Calculated properties

Pd2AuSi4 (space group R-3m), neutral Pd vacancy (VPd), supercell of 28 atoms; HSEsol; density of states within about 0.4 eV of the Fermi level: 0.274 states/eV per atom
ScTi2Ru3 (space group P4/mmm), neutral Ti-on-Ru antisite (TiRu) (next to 6 Ru, 4 Sc and 4 Ti), supercell of 54 atoms; r2SCAN+SOC; density of states within about 0.4 eV of the Fermi level: 0.439 states/eV per atom
Ta2NbSi3C6 (space group P3m1); HSE06; density of states within about 0.4 eV of the Fermi level: 0.153 states/eV per atom
Ta6SnAu (space group Pm-3); PBEsol; density of states within about 0.4 eV of the Fermi level: 1.180 states/eV per atom; energy of mixing from Ta3Sn and Ta3Au in the Pm-3n structure: 30.78 meV/atom
HfSTe (space group P-3m1); r2SCAN-L (remark: doubtful); density of states within about 0.4 eV of the Fermi level: 0.252 states/eV per atom
Sc6SnSe5 (space group C2/m); BEEF-vdW; density of states within about 0.4 eV of the Fermi level: 0.595 states/eV per atom
SnGeIn4Te8 (space group P2/m); HLE17; density of states within about 0.4 eV of the Fermi level: 0.226 states/eV per atom
Sn5TeSe5 (space group P-1), As substituting for Se (site 1 of 3), 1 in 15; r2SCAN+D3(BJ)-ATM (remark: doubtful: the cells may differ in a second way, such as a distortion that only some of them made, so their differences needn't come from the stated change); density of states within about 0.4 eV of the Fermi level: 0.320 states/eV per atom
Nb5Se4 (space group I4/m), Ti dopant on a Nb site (TiNb) (7-fold site), 1/15 substitution; r2SCAN; density of states within about 0.4 eV of the Fermi level: 0.521 states/eV per atom
TaWO4 (space group Cm), neutral W vacancy (VW), supercell of 36 atoms; r2SCAN+D3(BJ); density of states within about 0.4 eV of the Fermi level: 0.248 states/eV per atom
Ti7Nb3Ga3Sb3 (space group P-62m), Pb dopant on a Sb site (PbSb), 1/6 substitution; PBEsol; density of states within about 0.4 eV of the Fermi level: 0.804 states/eV per atom
Ag8Al7Sn (space group Cm), well-separated dopants; GAM; density of states within about 0.4 eV of the Fermi level: 0.286 states/eV per atom
CsNiAs (space group P-1); r2SCAN+rVV10; density of states within about 0.4 eV of the Fermi level: 0.577 states/eV per atom
Ta5Nb3C8 (space group R-3m), N dopant on a C site (NC) (site 1 of 4), N doping level: 12.5%; HSE06; density of states within about 0.4 eV of the Fermi level: 0.278 states/eV per atom
CrIr5 (space group Amm2), neutral Ir vacancy (VIr) (site 2 of 5), supercell of 36 atoms; LDA; density of states within about 0.4 eV of the Fermi level: 0.947 states/eV per atom
ZrTaCo4 (space group F-43m), neutral Zr vacancy (VZr), supercell of 24 atoms; HSE06; density of states within about 0.4 eV of the Fermi level: 0.582 states/eV per atom; spin polarisation near the Fermi level: 5.84 %; net spin moment of the cell: 24.3 μB; largest spin moment on one atom: 2.112 μB
MoIr3O8 (space group R-3), neutral O vacancy (VO) (next to 3 Ir), supercell of 24 atoms; TM; density of states within about 0.4 eV of the Fermi level: 0.346 states/eV per atom
Ni2AgCuAl6 (space group P3m1), neutral Ni vacancy (VNi) (site 1 of 2), supercell of 40 atoms; HISS; density of states within about 0.4 eV of the Fermi level: 0.162 states/eV per atom
Si3CGe2 (space group P3m1), Sn dopant on a Ge site (SnGe) (site 1 of 2), 1/8 substitution; LDA; density of states within about 0.4 eV of the Fermi level: 0.152 states/eV per atom
Pt4Cu5 (space group I4/mmm); vdW-DF-C09; density of states within about 0.4 eV of the Fermi level: 0.763 states/eV per atom
4H-niobium(IV) selenide, Rh dopant on a Nb site (RhNb) (site 2 of 3), 1/12 substitution; LDA; density of states within about 0.4 eV of the Fermi level: 0.663 states/eV per atom
PdSn6Bi2 (space group P31m); optB88-vdW; density of states within about 0.4 eV of the Fermi level: 0.443 states/eV per atom
Ca3WN3 (space group P63/m); LDA; density of states within about 0.4 eV of the Fermi level: 0.532 states/eV per atom
Ta3MoS6Se2 (space group Imm2), N dopant on a S site (NS) (site 2 of 3), 1/12 substitution; r2SCAN+SOC; density of states within about 0.4 eV of the Fermi level: 0.401 states/eV per atom